Computed values

CH3C(CH2)NC(CH3)NCCH2 adsorbed on Ni-terminated δ-Ni2Si(100) (axes b < a < c) by r2SCAN+rVV10//rev-vdW-DF2 (remark: the same calculation in rev-vdW-DF2 missed its lab check on binding energies) -> G_ads (harmonic), 10 Pa, 200 °C -2.32 eV, G_ads (harmonic), 10 Pa, 300 °C -1.96 eV, G_ads (harmonic), 10 Pa, 400 °C -1.61 eV
β-Si3N4(0001) with 6.0 OH/nm² and 6.0 NH/nm², reaction O-H* + MoF6 → O-MoF5* + HF, supercell area of 1.50 nm² by HSE06-D3(BJ)//r2SCAN+rVV10 (remark: r2SCAN+rVV10 missed its lab check on barriers; the slab has a lower form) -> transition-state energy relative to the separated reactants 0.54 eV
a-InGaZnO4 model prepared by cooling at 270 K/ps, Ga atom (neighbours O at 1.83, 1.86 and 1.93 Å; H at 1.59 Å; nearest metal Ga at 3.12 Å; 1.59 Å from the defect) at an O vacancy holding one H (charge +1; as H on metal; the missing O was bonded to 2 In, 1 Ga and 1 Zn; nearest metals Ga at 1.8 Å, Zn at 2.2 Å, In at 2.6 Å, In at 2.8 Å and Ga at 3.3 Å) by LAK on r2SCAN geometries (remark: such values missed their lab check; a learned potential made the glass) -> ⁷¹Ga quadrupolar coupling constant C_Q 19.1 MHz, electric-field-gradient (EFG) asymmetry η 0.32
gas-phase dissociative ionization e⁻ + SbH2(OMe) → SbH2 + OCH3⁺ (rearranged) + 2 e⁻ by B2GP-PLYP-D3(BJ)//ωB97X-D3(BJ) (remark: not checked against measurements) -> thermodynamic threshold energy at 0 K 9.91 eV
a-InGaZnO (In:Ga:Zn = 3:1:1), O atom (bonded to 1 In, 2 Ga and 1 Zn at 1.87 to 2.61 Å), defect-free, melt-quenched sample 3 by r2SCAN with semicore states (remark: such values missed their lab check; a learned potential made the glass) -> nuclear quadrupole coupling constant C_Q of ¹⁷O 4.43 MHz
rutile TiO2 with 1 Ti replaced by Ge in a supercell of 8 formula units, (001) epilayer with +2% biaxial strain, sp. gr. P-1 by r2SCAN+rVV10 (remark: not checked against measurements) -> Ge-site ECoN 5.9, maximum Ge displacement from the ideal position 0.00 Å, maximum O displacement from the ideal position 0.06 Å
O vacancy with 2 added F atoms near the amorphous HfO2/amorphous InGaZnO4 interface, 2.4 Å deep in a-InGaZnO4, measured from interface 1 by HSE06 (remark: one site in one model; includes a wider rearrangement of the stack; not checked against measurements) -> Eb relative to 2 free F atoms (positive if bound), at fixed charge q = 0 8.87 eV
gaseous Ru(CNMe), name: (methyl isocyanide)ruthenium by B2GP-PLYP-D3(BJ)//ωB97X-D3(BJ) (remark: not checked against measurements; spin-contaminated) -> adiabatic EA 0.70 eV, anion VDE 0.85 eV
second transition state in the aqueous cleavage of the Si-O bond of Si(OH)3-OZr(OH)3 (a cluster model of a silicate of Zr) by water, 3 further explicit waters, in pure water, associative path; at this point: Si-O breaks by B3LYP-D4/C-PCM -> distance between the central Si and the leaving O 2.257 Å, modulus of the imaginary frequency ωi 184 cm⁻¹
the aqueous cleavage of the Si-Si bond of SiH2(OH)-SiH2SiH3 (a cluster model of silicon) by HF2⁻, 3 further explicit waters, etchant at 1 mol/L, associative path by LC-ωPBE-D3(BJ)/SMD//B3LYP-D4 (remark: this method missed its lab check) -> largest free energy barrier at 25 °C measured from the reactants or any preceding minimum 77.1 kJ/mol, log10 k (Eyring, per bond, k in s⁻¹, 25 °C, 1 M etchant) -0.7
freestanding (10-10)-oriented film of wurtzite GaN (P63mc, 2 cation layers thick), without adsorbed species by r2SCAN+rVV10 (remark: not checked against measurements; the film left that phase as it relaxed, and what it became depends on the search) -> average metal–nitrogen bond distance for surface N bonded to 3 cations 1.84 Å, mean net Bader charge of surface N coordinated to 3 metal atoms -1.57 e, average metal–nitrogen bond distance for surface N bonded to 4 cations 1.94 Å, mean net Bader charge of surface N coordinated to 4 metal atoms -1.62 e
free-standing rutile (P42/mnm) TiO2(100) slab with 6 cation layers, 2 by 2 cell, each surface having taken up 5 H2O for every 54 Å² by r2SCAN+rVV10 (remark: not checked against measurements) -> cation interlayer distance d_1,2, counted from the surface and averaged over the two sides of the slab 2.262 Å, cation interlayer distance d_2,3, counted from the surface and averaged over the two sides of the slab 2.326 Å, cation interlayer distance d_3,4, counted from the surface and averaged over the two sides of the slab 2.273 Å
TiN(001)/amorphous Al2O3/TiN(001) with an excess of 5.2 O atoms nm⁻², O atom (bonded to 1 Al at 1.81 Å and 2 Ti at 1.88 to 1.97 Å; 3.0 Å from the defect's centre; 1.8 Å into the amorphous Al2O3 from the electrode's outer plane) at interstitial O (2.1 Å into the amorphous Al2O3 from the electrode's outer plane) in a stack by PBEsol ΔSCF on r2SCAN geometries (remark: atoms' shifts narrowly missed their lab check; one small model of the interface; the stack has a lower, rebuilt form; includes a wider rearrangement of the stack; atoms move off their sites; the oxide's binding energies are probably too high) -> BE(O 1s) from the Fermi level after calibration against a single measured line 530.32 eV
one V adatom on freestanding monolayer h-BN with a ring vacancy of six atoms whose 6 edge atoms each bear one H, adsorbed state, relaxed by r2SCAN+rVV10 (remark: this method missed its lab check) -> distance from the sheet's mid-plane 0.79 Å
inward transport of atomic hydrogen at the Al3Ti (110) facet terminated by aluminum, hydrogen coverage 1.4 nm⁻², from the most favorable site on the surface to the most favorable one at most 2.15 Å beneath it by rev-vdW-DF2 (remark: not checked against measurements) -> energy barrier for the entire pathway, neglecting zero-point vibrational energy 0.50 eV, zero-point energy (ZPE) contribution to the activation barrier -0.01 eV, attempt frequency at 300 °C 8.9e+12 s⁻¹
a-InGaZnO (In:Ga:Zn = 2:1:2), O atom (bonded to 1 In, 1 Ga and 1 Zn; 2.18 Å from the defect) at interstitial H (charge +1; as a hydroxyl; nearest metals Ga at 2.3 Å, Zn at 2.4 Å, Ga at 2.5 Å, Ga at 2.9 Å and In at 3.3 Å) by r2SCAN (remark: not checked against measurements; a learned potential made the glass; includes a lasting rearrangement of the glass; without the cell's charged background, about 0.2 eV higher per unit of positive charge; with the core hole its sign may differ) -> O 1s binding energy shift in the initial-state approximation, relative to the O mean in the pristine film -0.29 eV, O 1s binding energy shift in the initial-state approximation, relative to the same atom without the defect 0.04 eV
CH3 adsorbed on the Ni(111) surface by detailed balance with unit sticking on RPBE//rev-vdW-DF2 (remark: the same calculation in rev-vdW-DF2 missed its lab check on binding energies) -> desorption rate constant at 200 °C, log10(k/s⁻¹) 1.4, desorption rate constant at 300 °C, log10(k/s⁻¹) 4.0, desorption rate constant at 400 °C, log10(k/s⁻¹) 5.8
Pt-doped Σ9 (114)[1-10] symmetric tilt grain boundary in bcc Mo, solute coverage of one atom per 0.84 nm² by PBEsol (remark: only its sign in r2SCAN was checked against measurements) -> change in Griffith work of interfacial separation per solute atom (Rice-Wang, negative if embrittling), solute at the energetically preferred site on either fracture surface -0.33 eV
hydroxylated α-Al2O3 substrate, (0001) face, bridging OH site density 15.3 nm⁻², reaction O-H* + (O)2HfCl2* → (O)3HfCl* + HCl (later ligand exchange; following O-H* + HfCl4 → O-HfCl3* + HCl and then O-H* + O-HfCl3* → (O)2HfCl2* + HCl; the grafted Hf is bonded to two O and two OH of the surface), surface supercell of 1.37 nm² by RPBE//r2SCAN+rVV10 (remark: r2SCAN+rVV10 missed its lab check on barriers; no saddle was found) -> Ea 0.73 eV, overall reaction barrier, maximum energy rise from any state to a subsequent state, including product desorption 0.88 eV
aqueous-phase deprotonation reaction [Fe(C6H5O2)(H2O)4]²⁺ → [Fe(C6H4O2)(H2O)4]⁺ + H⁺, ligand, in any protonation state: catecholate by PBE0-D3(BJ)/SMD//B3LYP-D4 with no outer waters and a literature proton hydration energy (remark: the same calculation in ωB97M-V/SMD missed its lab check; the method's mean absolute error on like measurements is 4.1 log units; a ligand is largely a radical, so the oxidation state is only formal) -> acidity constant pK_a at 25 °C -4.9
NiAl [Pm-3m], Zn on Al's site, rich limits set by the pure elements or spontaneous vacancies, ignoring other compounds by RPBE on r2SCAN geometries (remark: not checked against measurements) -> defect formation energy of dissolved Zn, Ni-rich chemical potentials, bulk Zn reference -0.46 eV, defect formation energy of dissolved Zn, Al-rich chemical potentials, bulk Zn reference 0.58 eV
Mo-doped m-ZrO2 (space group P21/c), 12.5% Mo and 6.25% charge-compensating vacancies on the cation sites, zero stress, one Zr26Mo4O64 special quasirandom structure (SQS) by LDA -> εr^S (static, mean) 21.2, smallest principal component of the clamped static dielectric tensor 17.3, intermediate principal low-frequency dielectric constant at constant strain, ionic plus electronic 23.1, largest eigenvalue of the static dielectric tensor at fixed strain 23.4
aqueous [Pb(C6H5O7)(H2O)2]⁻ ion, roughly square pyramidal, singlet, ligand bound by 1 alcohol OH and 2 carboxyl O, protonated at coordinated alcohol O; ligand, in any protonation state: citrate by ωB97M-V/SMD//B3LYP-D4 with no outer waters -> intrinsic atomic orbital (IAO) charge of the Pb atom 1.29 e, intrinsic atomic orbital charge on the citrate ligand -2.42 e, average net charge per water ligand from IAO population analysis 0.07 e, max q_IAO(H) 0.421 e
vacuum-separated HfO2 (110) slab containing 8 cation layers and constructed from the monoclinic structure (space group P21/c), H2O uptake: 4 per 38 Å² per face by one-shot HSE06 on r2SCAN+rVV10 orbitals and geometries (remark: the same calculation in r2SCAN+rVV10 missed its lab check) -> specific surface energy (mean of both faces, relative to the crystal and free H2O at 0 K) -0.47 J/m^2, energy of adsorption on the initially bare film, per H2O (negative when energetically favoured) -1.173 eV
reaction Si(CH3)(OC(CF3)(CHC(CF3)(O)))* → hfac* + SiCH3* on Cu(111), hfac: hexafluoroacetylacetonate by RPBE//rev-vdW-DF2 (remark: the top lies below the separated reactants or products) -> activation energy from the adsorbed reactant -0.16 eV
clean (0001) facet of Ru, triisobutylaluminium adsorbed, supercell area of 1.57 nm² by rev-vdW-DF2//r2SCAN+rVV10 (remark: this method missed its lab check on desorption) -> non-dissociative adsorption energy (negative if bound) -2.63 eV
Mg-Ta co-doped wurtzite AlN with 16.7% Mg and 8.33% Ta on the cation sites, zero stress, one Al36Mg8Ta4N48 special quasirandom structure (SQS) by LDA (remark: the same calculation in HSE06 missed its lab check) -> theoretical electronic band gap (counting any defect levels) 1.97 eV
vacuum-separated Hf0.5Zr0.5O2 (010) slab containing 2 cation layers and constructed from the monoclinic structure (space group P21/c), layered order with Hf and Zr each on every other plane, no surface passivation by HSE06 on r2SCAN+rVV10 geometries (remark: not checked against measurements; it may have no barrier to the lower form; only metastable; the k-mesh can miss a band edge) -> ionization energy of the surface with the higher vacuum level 8.28 eV, E_vac − E_VBM at the surface with the lower E_vac 8.04 eV, EA (higher-vacuum-level surface) 3.59 eV, EA (lower-vacuum-level face) 3.36 eV, theoretical electronic band gap (counting any surface states) 4.69 eV
V_O + Cl near the interface of a-Al2O3 on bixbyite In2O3(001), 1.2 Å deep in a-Al2O3, measured from interface 1 by HSE06 (remark: one site in one model; shallow levels aren't counted) -> lowest-energy charge state throughout the gap of In2O3 (bixbyite) 1 e
shorted metal/AlN/metal structure ((0001)-oriented wurtzite film, Ti(0001) electrodes), 8 cation planes thick, hcp Ti strained to fit the film, single domain, planes counted from the interface that the polarization points away from by r2SCAN+rVV10 (remark: not checked against measurements; the electrode is strained by up to 5.9%; an interface reacted) -> g(EF) for cation layer 7 0.041 per eV per cation, g(EF) for cation layer 8 0.094 per eV per cation
gaseous ZnMe2(py), name: dimethyl(pyridine)zinc by ωB97M-V without VV10//ωB97X-D3(BJ) -> molecular dipole moment 5.38 D
Si28B6P4O75 glass (a borophosphosilicate with Si, B and P in the atomic proportions 14:3:2), reaction Si-O + HF → Si-F + H-O of one molecule with one Si-O bond, averaged over 3 representative bonds by rev-vdW-DF2 on r2SCAN+rVV10 geometries (remark: barely checked against measurements; the glass is a bond-switching model; probably about 0.2 eV too low, to judge by coupled cluster on molecules) -> TS energy (relative to the isolated molecule and bare glass) 1.00 eV, activation barrier ΔE‡ referenced to the molecule's most stable precursor state at the bond 1.23 eV